Simulation summary

- rutile TiO2 with 2 Ti replaced by Al and 1 oxygen vacancy in a supercell of 8 formula units, lowest arrangement found, (110) film strained 50% of the way to the lattice of RuO2, space group Cm: HSE06 on r2SCAN+rVV10 geometries (remark: not checked against measurements) theoretical band gap 3.85 eV
- GaN (wurtzite), Zn content 12.5% and Ti content 12.5% of cation sites, cell and ions relaxed to zero stress, single Ga36Zn6Ti6N48 SQS cell: DFT-r2SCAN (remark: the same calculation in HSE06 missed its lab check) theoretical band gap (counting any defect levels) 1.51 eV
- the 180° domain wall on (100) in polar orthorhombic (Pca21) HfO2, with the tetragonal pattern kept and the polar layers in register, at -2% biaxial strain across the polar axis: r2SCAN+rVV10 (remark: not checked against measurements) theoretical band gap (of a single domain, on the supercell's k-mesh) 4.97 eV, theoretical band gap (with the walls, on the supercell's k-mesh) 4.78 eV, valence band edge relative to the single-domain value 0.06 eV, conduction band edge energy referenced to the single-domain conduction band edge -0.13 eV
- monolayer of BN atop a polar Al2Se3 monolayer isostructural with α-In2Se3, √7×√7 on √3×√3 cells, rotated by 11°, the polar layer strained to fit, the polar layer's dipole away from BN, which lies on its sixfold side: rev-vdW-DF2 with spin-orbit coupling (remark: not checked against measurements) theoretical band gap 1.04 eV
- Al0.67Sc0.33N (wurtzite), Gd content 8.33% of cation sites, fully relaxed, one Al28Sc16Gd4N48 SQS, uniform switching through the layered hexagonal (P6_3/mmc) structure: HSE06 on r2SCAN+rVV10 geometries (remark: 4f levels left out) theoretical band gap (at the transition state) 2.26 eV
- wurtzite-type Al0.67Sc0.33N containing O at 12.5% of anion sites and charge-balancing cation vacancies at 4.17% of cation sites, cell and ions relaxed to zero stress, single Al30Sc16N42O6 SQS cell: DFT-HSE06 (remark: this method missed its lab check) theoretical band gap (counting any defect levels) 4.52 eV
- P21/c ZrO2, under no external stress: DFT (LDA) theoretical band gap 3.61 eV
- Hf0.5Zr0.5O2, polar orthorhombic phase (Pca21), (101)-oriented film at -1% biaxial strain, single Hf16Zr16O64 special quasirandom structure: HSE06 on r2SCAN+rVV10 geometries (remark: not checked against measurements) theoretical band gap 5.74 eV